Calculated properties

Compound, Space group, System, Theory, Remark, Result
Hf2CuGe, -, "(010) film, approximately 8 Å thick, indexed in the unit cell of the ordered structure", PBEsol, -, work function 3.8 eV
Ga2Al2AsSb3, Pmm2, "neutral point defect V_Al, 32-atom host supercell, chemical potentials taken from the elemental phases", LDA, doubtful: it includes the strain energy of another functional's geometry, formation energy 3.0 eV
Ba3Au, -, "(11-20) film, roughly 14 Å in thickness, outermost Au sites occupied by Pd", BEEF-vdW, -, density of states within about 0.2 eV of the Fermi level 1.242 states/eV per atom
Zr3As2, -, "(001) film, roughly 10 Å in thickness, outermost Zr sites occupied by Ti", r2SCAN, -, magnetic moment 0.2 μB/atom